First-principles data

Q: What does RPA@r²SCAN give for beta-CCuNS (R3m)?
A: The formation enthalpy is 0.13 eV/atom.

Task: estimate the r²SCAN result for Nb2Ta2Co6AgIr (R3m) (2 + 2 superlattice).
Answer: D_calc 11.91 g/cm3, average nearest-neighbor distance 2.546 angstrom, cell parameter a 4.772 angstrom, lattice constant c 50.98 angstrom, average distance from Ir to its 6 nearest neighbors 2.517 angstrom and average distance from Ag to its 6 nearest neighbors 2.547 angstrom

Q: What does GGA-PBEsol give for chalcopyrite BCuSe2?
A: The median optical transition energy is 4.488 eV.

Q: What does r²SCAN give for Hf2Zn (I4/mmm)?
A: The V/N is 19.5 Å3/atom.

Task: estimate the PET-OMat-S (machine-learned potential) result for WNi3 (P4/mmm).
Answer: c44 137.0 GPa, largest normal-mode wavenumber at the simulation cell's Brillouin-zone center 259.4 1/cm, ν_VRH 0.326, v_L (polycrystal) 5.126 km s⁻¹, shear sound speed (polycrystalline) 2.603 km s⁻¹ and θ_D from elastic constants 377.9 K

Q: What does r²SCAN give for AgLiMgY (Pmm2) (4/4 superlattice)?
A: The D_calc is 4.361 g/cm3, the average nearest-neighbor distance is 3.008 angstrom, the cell parameter a is 4.936 angstrom, the unit cell dimension b is 4.995 angstrom, the lattice constant c is 14.08 angstrom and the average distance from Mg to its 8 nearest neighbors is 3.061 angstrom.

Q: What does mTASK give for a sheet of Ge2SeTe (two layers, parallel, Se over a deeper Ge) (remark: doubtful)?
A: The EA is 2.74 eV.

Task: estimate the GGA-PBEsol result for Ir2TaV (P4/mmm) (1/1 superlattice).
Answer: mean density of states in a window of roughly ±0.4 eV centred on E_F 0.849 states/eV per atom

Task: estimate the SevenNet-0 (machine-learned potential) result for CCuInY2 (P4/mmm).
Answer: formation enthalpy -0.28 eV/atom

Task: estimate the GGA-PBEsol result for ordered InAl0.5Ga0.5NAs (Pc) (2/2 superlattice).
Answer: mean density of states in a window of roughly ±0.4 eV centred on E_F 0.096 states/eV per atom

Q: What does MACE-MPA-0 (machine-learned potential) give for AsGa2In2N3 (P3m1)?
A: The V/N is 16.6 Å3/atom.

Task: estimate the HISS result for Ba2O6PbSn (P4/mmm) (1/1 superlattice).
Answer: V/N 14.5 Å3/atom